Within HSE06-D3(BJ)//r2SCAN+rVV10, the reaction Si-H* + SiMe3(NHSiMe3) → Si-SiMe3* + SiMe3(NH2) (ligand exchange on a hydrogen-ended surface) on hydrogen-passivated Si(100)-2×1 surface with one H bonded to each dimer Si atom (1.18 nm² cell) (remark: not checked against measurements) is found to have an activation energy Ea measured from the adsorbed state of 1.48 eV, an E(TS) − E(separated reactants) of 0.84 eV, a reverse energy barrier from the product state before desorption of 1.26 eV and an overall energy barrier including desorption (largest rise from any state to a subsequent one) of 1.48 eV. The reaction GeH4(g) → GeH3* + H* (dissociative adsorption) at the two atoms of one dimer (bare Ge and bare Ge) on clean Ge(001)-(2×1) under −1.5% biaxial strain (2.48 nm² cell) was studied in HSE06-D3(BJ)//r2SCAN+rVV10 (remark: r2SCAN+rVV10 missed its lab check on barriers), where its Ea from the adsorbed state equals 0.75 eV, its apparent barrier referenced to separated reactants equals 0.25 eV, its activation energy of the reverse reaction equals 1.98 eV and its maximum uphill energy along the reaction pathway, from any state to any later one equals 0.75 eV. The reaction 2 As (top layer) → As2(g) + a dimer vacancy (desorption of a group V dimer) at the two atoms of one dimer (bare As and bare As) on clean InAs(001) with the c(4×4)β reconstruction (the dimer is the middle one of its block, 1.48 nm² cell) was studied in RPBE//r2SCAN+rVV10 (remark: not checked against measurements; for the first to leave a perfect terrace; no saddle was found), where its Ea equals 2.88 eV. Within optB88-vdW//r2SCAN+rVV10, the reaction C5H7O2* + H2O → Hacac + OH* at a full inhibitor layer of acetylacetone (enol) (bound by Hacac + OH* → C5H7O2* + H2O; 2.8 per nm²) on Cu2O(100) with 5.6 bridging OH per 100 Å² (model for the native oxide on copper) (1.43 nm² cell) (remark: r2SCAN+rVV10 missed its lab check on layers' densities and losses; a higher saddle may lie on the way; the saddle covers only part of the step; the top comes before the co-reactant splits) is found to have an activation barrier relative to the adsorbed state of 0.96 eV and a transition-state energy referenced to the reactants at infinite separation of 0.46 eV. Within optB88-vdW//r2SCAN+rVV10, the reaction benzaldehyde → C7H6O* (in which its C bonds to the surface's N) on clean TiN(100) surface (1.16 nm² cell) (remark: r2SCAN+rVV10 missed its lab check on barriers) is found to have an activation barrier relative to the adsorbed state of 1.00 eV and a transition-state energy referenced to the reactants at infinite separation of -1.06 eV. Within optB88-vdW//r2SCAN+rVV10, the reaction OH* + BuNH2 → C4H10N* + H2O (BuNH2 = butylamine) on amorphous HfO2 with 6.7 OH per nm² (1.19 nm² cell) (remark: r2SCAN+rVV10 missed its lab check on barriers; one patch of a glass that a learned potential made) is found to have an activation barrier relative to the adsorbed state of 1.25 eV and a transition-state energy referenced to the reactants at infinite separation of -0.26 eV. Within r2SCAN+rVV10, the reaction N-H* + WCl5 → N-WCl4* + HCl on amorphous Si3N4, surface groups: 4.3 NH2/nm² + 4.3 NH/nm² (1.16 nm² cell) (remark: this method missed its lab check on barriers; includes a surface proton's move; its edge-sharing tetrahedra may be unusually reactive; one patch of a glass that a learned potential made; other bonds change too; the slab has a lower form) is found to have an activation barrier relative to the adsorbed state of 0.84 eV. The etch step (*Si)2SiF2 + HF(g) + H2O(g) → (*Si)SiF3 + *SiH + H2O(g) (HF breaking the Si-Si back bond, with H2O as the proton's relay; once the site has reacted with 1 HF) on hydrogen-passivated Si0.5Ge0.5(100)-2×1 surface with a single H bonded to every dimer atom (at the Si that starts bonded to F at 1.60, F at 1.61, Si at 2.34 and Si at 2.35 Å, whose 2.35 Å bond breaks, 1.22 nm² cell) was studied in RPBE//r2SCAN+rVV10 (remark: r2SCAN+rVV10 missed its lab check on barriers; one random arrangement of the alloy), where its Ea (from the adsorbed state) equals 1.45 eV, its ΔE‡ measured from the separated reactants equals 1.30 eV and its backward activation energy Ea,b (adsorbed products as reference) equals 1.90 eV. Within HSE06-D3(BJ)//r2SCAN+rVV10, the reaction O-H* + MoOF4 → O-MoOF3* + HF on methylated a-SiO2 slab modeling SiOCH, bearing 2.8 Si-CH3 groups and 1.4 OH groups per nm² (1.45 nm² cell) (remark: r2SCAN+rVV10 missed its lab check on barriers; one patch of a glass that a learned potential made; the slab may have a lower form) is found to have an activation barrier relative to the adsorbed state of 0.81 eV and a transition-state energy referenced to the reactants at infinite separation of -0.05 eV. The reaction C2H5S2* + H* → ethanedithiol at a full inhibitor layer of 1,2-ethanedithiol (bound by ethanedithiol + OH* → C2H5S2* + H2O; 2.7 per nm²) on amorphous Al2O3 with 7.2 OH per nm² (1.11 nm² cell) was studied in ωB97M-V//r2SCAN+rVV10 (remark: r2SCAN+rVV10 missed its lab check on layers' densities and losses; one patch of a glass that a learned potential made; the reference surface relaxed to a lower form; the slab has a lower form), where its Ea equals 0.47 eV, its ΔE_rxn to the adsorbed products equals 0.09 eV, its energy change of reaction, with the gaseous product released from the surface equals 1.26 eV and its product desorption energy equals 1.17 eV. The reaction RuCpEt(CO)2 → C9H9O2Ru* + H* (by C-H scission; RuCpEt(CO)2 = dicarbonyl(cyclopentadienyl)(ethyl)ruthenium) on clean (0001) surface of ruthenium (1.01 nm² cell) was studied in optB88-vdW//r2SCAN+rVV10 (remark: r2SCAN+rVV10 missed its lab check on barriers; a lower path may exist), where its activation barrier relative to the adsorbed state equals 0.32 eV and its transition-state energy referenced to the reactants at infinite separation equals -2.23 eV. The reaction GaCl3(g) → GaCl2* + Cl* (dissociative adsorption; GaCl2 goes to the N atom and Cl to the Al atom) at two bonded surface atoms (bare Al and bare N) on clean (10-10)-oriented AlN surface (1.23 nm² cell) was studied in r2SCAN+rVV10 (remark: this method missed its lab check on barriers; a higher saddle may lie on the way; the saddle covers only a later part of the step; the saddle may be that of another motion), where its Ea from the adsorbed state equals 0.12 eV, its apparent barrier referenced to separated reactants equals -3.85 eV and its activation energy of the reverse reaction equals 0.25 eV. Within HSE06-D3(BJ)//r2SCAN+rVV10, the reaction O-H* + SiCl4 → O-SiCl3* + HCl on amorphous Si2N2O (1.7 NH2/nm², 3.4 OH/nm², 3.4 NH/nm²) (1.18 nm² cell) (remark: r2SCAN+rVV10 missed its lab check on barriers; its edge-sharing tetrahedra may be unusually reactive; one patch of a glass that a learned potential made; the slab has a lower form) is found to have an activation barrier relative to the adsorbed state of 0.50 eV and a transition-state energy referenced to the reactants at infinite separation of -0.06 eV. Within RPBE//r2SCAN+rVV10, the ligand transfer O* + SF4 → O-SF3* + F*, which hands F to a top Mo atom (originally bonded to 6 O) on clean α-MoO3(010) (1.29 nm² cell) (remark: not checked against measurements; a lower path may exist; the slab may be too thin) is found to have an Ea from the adsorbed state of 1.04 eV, an energy of the TS referenced to the separated reactants of 1.36 eV, an activation energy of the reverse reaction of 0.11 eV and an effective activation energy Ea,eff (largest uphill climb from any state to a later one) of 1.36 eV. The reaction Si-N + H2 → Si-H + H-N of one molecule with one Si-N bond in amorphous SiN:H containing 20 at.% hydrogen (modeled as Si44N62H26) (at one 1.88 Å bond picked for a low transition state, with the attacked Si bonded to 4 N, and the leaving N to 3 Si at angles of 119° and 129° to the bond) was studied in PBE0-D3(BJ) on r2SCAN+rVV10 geometries (remark: barely checked against measurements; the glass is a bond-switching model; probably about 0.2 eV too low, to judge by coupled cluster on molecules), where its activation energy Ea from the lowest-energy pre-reaction state at the bond equals 0.92 eV. Within rev-vdW-DF2//r2SCAN+rVV10, the reaction NH3(g) + CH3* → NH2* + CH4(g) (exchange with a surface group; the molecule's H atom bonds to the surface group's C atom, and the rest of the molecule stays on the surface) at a surface Ga atom on H-terminated GaN(0001) apart from the reaction site (H on three top atoms in four, a neighbouring Ga bears H, 1.05 nm² cell) (remark: not checked against measurements) is found to have an Ea from the adsorbed state of 1.45 eV, an apparent barrier referenced to separated reactants of -0.28 eV and an energy barrier of the reverse surface reaction, from adsorbed products of 0.25 eV. Within optB88-vdW//r2SCAN+rVV10, the reaction Ru(EtCp)(dmpd) → Ru(dmpd)* + EtCp* (Ru(EtCp)(dmpd) = (2,4-dimethylpentadienyl)(ethylcyclopentadienyl)ruthenium) on clean (111) surface of copper (0.88 nm² cell) (remark: r2SCAN+rVV10 missed its lab check on barriers; crowded by its periodic images; the saddle covers only part of the step) is found to have an activation barrier relative to the adsorbed state of 1.50 eV and a transition-state energy referenced to the reactants at infinite separation of 0.34 eV. Within optB88-vdW//r2SCAN+rVV10, the reaction Ru(EtCp)2 → C14H17Ru* + H* (by C-H scission; Ru(EtCp)2 = bis(ethylcyclopentadienyl)ruthenium) on bare Mo(110) (1.12 nm² cell) (remark: r2SCAN+rVV10 missed its lab check on barriers; crowded by its periodic images; the adsorbed molecule has a nearly broken bond) is found to have an activation barrier relative to the adsorbed state of 0.30 eV. The ligand transfer F* + Si(CH3)4 → CH3* + SiF(CH3)3, which hands CH3 to a top Zr atom (originally bonded to 6 F) on β-ZrF4(-111) (1.80 nm² cell) was studied in ωB97M-V//r2SCAN+rVV10 (remark: r2SCAN+rVV10 missed its lab check on barriers), where its Ea from the adsorbed state equals 1.89 eV, its energy of the TS referenced to the separated reactants equals 1.38 eV, its transition-state energy relative to the adsorbed products equals 1.45 eV and its overall barrier including desorption (largest rise from any state to a later one) equals 1.89 eV.